crystal; case; theory; remark; result
Mg-substituted polar orthorhombic HfO₂ with Mg on 3.12% of cation sites and 1.56% of the O sites vacant to compensate it; (001)-oriented film at 0% epitaxial strain, biaxial, one Hf₃₁MgO₆₃ special quasirandom structure, uniform switching through the Pbcm phase, oxygen ions passing through the cation planes; HSE06 on r2SCAN+rVV10 geometries; -; calculated energy band gap (at the transition state) 5.07 eV
wurtzite-structure AlN with 25% of its cation sites occupied by Sc; biaxially strained (+3%) (0001) film, single Al₃₆Sc₁₂N₄₈ SQS, coherent polarization reversal through the layered hexagonal phase; HSE06 on r2SCAN+rVV10 geometries; -; calculated energy band gap (at the transition state) 2.91 eV
wurtzite-structure ZnO with 33.3% of its cation sites occupied by Sr; zero stress, single Zn₃₂Sr₁₆O₄₈ SQS, lowest-energy unconstrained switching path found, 48 f.u. reversed; HSE06 on r2SCAN+rVV10 geometries; -; calculated energy band gap (at the transition state) 2.98 eV
wurtzite-structure Al₀.₈₃Sc₀.₁₇N with 8.33% of its cation sites occupied by Gd; σ = 0, single SQS configuration, Al₃₆Sc₈Gd₄N₄₈; HSE06 on r2SCAN+rVV10 geometries; "this method missed its lab check; 4f levels left out"; calculated energy band gap (counting any defect levels) 4.51 eV
Ce-doped polar orthorhombic Hf₀.₅Zr₀.₅O₂ (Pca2₁) with Ce on 6.25% of cation sites; lattice-matched to the polar phase's (111) plane under +2% biaxial strain, own minimum-energy orientation, cation disorder from a single Hf₁₅Zr₁₅Ce₂O₆₄ SQS; DFT-r2SCAN; not checked against measurements; calculated energy band gap (counting any defect levels) 2.26 eV
single layer of SnS-type SnSe; biaxial strain of -2%, optimized from a polar starting geometry; PBEsol with spin-orbit coupling; "not checked against measurements; it has no polar well"; calculated energy band gap 0.50 eV
monoclinic P21/c Hf₀.₅Zr₀.₅O₂ doped with 6.25% Si on the cation sites; lattice-matched to the polar phase's (111) plane under +3% biaxial strain, own minimum-energy orientation, cation disorder from a single Hf₁₅Zr₁₅Si₂O₆₄ SQS; HSE06 on r2SCAN+rVV10 geometries; not checked against measurements; calculated energy band gap (counting any defect levels) 5.43 eV
RP Sr₃Ti₂O₇; (001) film at +3% biaxial strain, space group Cmc21; HSE06 on r2SCAN+rVV10 geometries; not checked against measurements; calculated energy band gap 3.75 eV
rutile-structured TiO₂ with 1 magnesium substituted for titanium and 1 missing oxygen atom per 8 formula units; (001) epilayer, 0% biaxial strain, most stable atomic arrangement identified, sp. gr. Cm; DFT (LDA); not checked against measurements; calculated energy band gap 2.19 eV
rock salt-type Al₀.₆₇Sc₀.₃₃N:B (12.5% of cations); σ = 0, single SQS configuration, Al₂₆Sc₁₆B₆N₄₈; DFT (LDA); the same calculation in HSE06 missed its lab check; calculated energy band gap (counting any defect levels) 1.59 eV
tetragonal (P42/nmc) HfO2; clamped to the polar phase's (001) plane at -2% biaxial strain, in its own lowest orientation; DFT-r2SCAN; not checked against measurements; calculated energy band gap 5.10 eV
Mg-substituted polar orthorhombic ZrO₂ with Mg on 3.12% of cation sites and 1.56% of the O sites vacant to compensate it; (001) epitaxial film, -1% biaxial strain, alloy modeled by one Zr₃₁MgO₆₃ SQS; HSE06 on r2SCAN+rVV10 geometries; not checked against measurements; calculated energy band gap (counting any defect levels) 5.16 eV
Pca2₁ Hf₀.₅Zr₀.₅O₂ with 12.5% V on cation sites and 6.25% N on anion sites; σ = 0, single SQS configuration, Hf₁₄Zr₁₄V₄O₆₀N₄; HSE06 on r2SCAN+rVV10 geometries; not checked against measurements; calculated energy band gap (counting any defect levels) 3.65 eV
monoclinic (P21/c) HfO2 with Al on 6.25% of the cation sites and Ta on 6.25% of the cation sites; clamped to the polar phase's (001) plane at 0% biaxial strain, in its own lowest orientation, one quasi-random Hf28Al2Ta2O64 cell; HSE06 on r2SCAN+rVV10 geometries; not checked against measurements; calculated energy band gap (counting any defect levels) 5.32 eV
rutile TiO₂ supercell (8 formula units) with 1 Mg substituting for Ti and 2 F for O; lowest-energy configuration found, relaxed to zero stress, space group C2/m; HSE06 on r2SCAN+rVV10 geometries; not checked against measurements; calculated energy band gap 3.74 eV
layered hexagonal (held flat) GaN with Yb on 16.7% of the cation sites; stress-free, one quasi-random Ga40Yb8N48 cell; DFT (LDA); "the same calculation in HSE06 missed its lab check; 4f levels left out"; calculated energy band gap (counting any defect levels) 1.40 eV
Lu-substituted polar orthorhombic ZrO₂ with Lu on 6.25% of cation sites and 1.56% of the O sites vacant to compensate it; zero external stress, one special quasi-random Zr₃₀Lu₂O₆₃ cell, domain-wall-free switching with interchange of the spacer and polar layers; HSE06 on r2SCAN+rVV10 geometries; -; calculated energy band gap (at the transition state) 5.21 eV
polar orthorhombic (space group No. 29) HfO₂ co-substituted with La (6.25% of cation sites) and Si (3.12% of cation sites) plus compensating O-site vacancies (1.56% of O sites); σ = 0, single SQS configuration, Hf₂₉La₂SiO₆₃; DFT-r2SCAN; "not checked against measurements; a more distorted form of the stress-free polar phase is lower"; calculated energy band gap (counting any defect levels) 4.51 eV
Er-doped, O-deficient tetragonal ZrO₂ (P42/nmc) with Er on 18.8% of cation sites and compensating vacancies on 4.69% of O sites; σ = 0, single SQS configuration, Zr₂₆Er₆O₆₁; DFT-PBEsol; "not checked against measurements; nearer to cubic than to tetragonal; 4f levels left out"; calculated energy band gap (counting any defect levels) 3.76 eV
Ba-substituted polar orthorhombic ZrO₂ with Ba on 3.12% of cation sites and 1.56% of the O sites vacant to compensate it; lattice-matched to the polar phase's (001) plane under -2% biaxial strain, own minimum-energy orientation, cation disorder from a single Zr₃₁BaO₆₃ SQS; HSE06 on r2SCAN+rVV10 geometries; not checked against measurements; calculated energy band gap (counting any defect levels) 5.33 eV
Ce-substituted rutile TiO₂ (3 Ce_Ti per 8-f.u. cell); single SQS, zero stress, space group C2; HSE06 on r2SCAN+rVV10 geometries; not checked against measurements; calculated energy band gap 3.54 eV
polar orthorhombic (Pca21) ZrO2 with Y on 6.25% of the cation sites and compensating vacancies on 1.56% of the O sites; (001) film at -2% biaxial strain, one quasi-random Zr30Y2O63 cell, lowest unconstrained path found for polarization reversal in 32 formula units; HSE06 on r2SCAN+rVV10 geometries; -; calculated energy band gap (at the transition state) 5.23 eV
rutile TiO2 with 2 La for Ti and 2 interstitial H in 8 formula units; lowest arrangement found, stress-free, space group P-1; DD-PBE0 on r2SCAN+rVV10 geometries; "not checked against measurements; the rutile cell is probably only metastable; the rutile cell is partly reconstructed"; calculated energy band gap 4.51 eV
Cd-substituted polar orthorhombic HfO₂ with Cd on 6.25% of cation sites and 3.12% of the O sites vacant to compensate it; σ = 0, single SQS configuration, Hf₃₀Cd₂O₆₂; DFT-PBEsol; not checked against measurements; calculated energy band gap (counting any defect levels) 3.13 eV